Computed values

crystal	symmetry	system	theory	remark	result
Ti5V3N2	I4/mmm	-	DFT (r2SCAN)	-	K0 193 GPa
Mg3TiTa3N8	R-3m	neutral Ta-on-Mg antisite, 30-atom cell, from the pure elements	vdW-DF2	doubtful: it includes the strain energy of another functional's geometry	defect formation energy 0.1 eV
CoPtSn8	C222	-	DFT (r2SCAN)	-	E_f -0.1 eV/atom
(110) NbW surface	P4/nmm	11.2-Å-thick slab	DFT (r2SCAN)	-	workfunction 3.9 eV
SrSiAs2O8	-	(100) surface slab, around 12 Å in thickness, indices relative to the ordered structure's axes	DFT (r2SCAN)	-	workfunction 7.5 eV
Ti13Nb3	Amm2	Ta substituting for Ti (site 1 of 7), 1 in 26	BEEF-vdW	doubtful: it includes the strain energy of another functional's geometry	energy of substitution 0.1 eV
BaCaAsF	-	(101) surface slab, thickness: approx. 8 Å, indexing: ordered cell, substitution: Zn for outermost Ca	EV93	-	E_vac − E_CBM 2.5 eV
MgCd2Se2Te	P3m1	neutral Se-on-Te antisite, 24-atom cell, from the pure elements	hybrid DFT (HSE06)	doubtful: it includes the strain energy of another functional's geometry	defect formation energy -0.4 eV
Y6GaAs2	P-62m	(10-10) surface, 13.6 Å film	DFT (r2SCAN)	-	workfunction 2.9 eV
LiVSe2	R3m	-	SCAN+rVV10	doubtful: it includes the strain energy of another functional's geometry	E_f -1.0 eV/atom
La2LuScO6	P-6m2	Ti substituting for Lu, 1 in 4	r²SCAN+D3(BJ)-ATM	-	total spin magnetic moment of the cell 1 μB; largest local spin magnetic moment μ_spin 0.104 μB
Ti5VGa6	Immm	-	DFT (r2SCAN)	-	near-Fermi-level density of states (DOS, window half-width ≈ 0.4 eV) 0.604 states/eV per atom
SrRuP2O8	C2/m	silicon substitutional on phosphorus (SiP), 1 in every 6 substituted	DFT (r2SCAN)	-	total spin magnetic moment of the cell 7 μB; largest local spin magnetic moment μ_spin 1.423 μB
Sn2Ge2STe3	R3m	neutral Te vacancy (next to 6 Ge), 32-atom cell, from the pure elements	hybrid DFT (HSE06)	doubtful: it includes the strain energy of another functional's geometry	defect formation energy 2.1 eV
Ti5Te4	I4/m	-	rMS-RPBEl	-	near-Fermi-level density of states (DOS, window half-width ≈ 0.4 eV) 0.770 states/eV per atom
InGa6P4As3	Cm	neutral vacant arsenic site (VAs) (site 3 of 3), supercell size: 42 atoms	DFT-PBEsol	doubtful	total spin magnetic moment of the cell 0.500 μB; largest local spin magnetic moment μ_spin 0.059 μB
YScIrZn	-	(110) surface slab, with a thickness of about 10 Å	DFT (r2SCAN)	-	workfunction 3.4 eV
La3Ru	Pnma	iron substitutional on ruthenium (FeRu), 1 in every 8 substituted	optB86b-vdW	-	near-Fermi-level density of states (DOS, window half-width ≈ 0.4 eV) 1.169 states/eV per atom
Sc5FeZn4	P4/mmm	(110) surface, 9.1 Å film	HSE12	-	magnetic moment per atom 0.0 μB per atom
BiGaO3	Pnma	-	SevenNet-0 (machine-learned potential)	-	volume per atom 12 Å³/atom
Pt3SeS5	Cm	freestanding sheet, 2 ML	mTASK	-	computed direct gap Eg,dir 1.687 eV
Ag5Al7	Pm	cadmium substitutional on silver (CdAg) (site 1 of 4), 1 in every 10 substituted	DFT (r2SCAN)	-	near-Fermi-level density of states (DOS, window half-width ≈ 0.4 eV) 0.294 states/eV per atom
Ca3Ag8Ga	Cm	neutral Ag vacancy (site 2 of 4), 36-atom cell	DFT (r2SCAN)	-	near-Fermi-level density of states (DOS, window half-width ≈ 0.4 eV) 0.395 states/eV per atom
Y6In2C	Fm-3m	(111) surface, 5.6 Å film	hybrid DFT (HSE06)	-	near-Fermi-level density of states (DOS, window half-width ≈ 0.2 eV) 1.099 states/eV per atom